Ga_Hf near the a-HfO2/a-InGaZn4O7 interface, site in the amorphous HfO2 film, 0.7 Å off interface 1, CN = 5 (O) by TASK (remark: one site in one model; shallow levels aren't counted) -> stable charge state at the VBM of amorphous InGaZn4O7 1 e, stable charge state at the CBM of amorphous InGaZn4O7 -1 e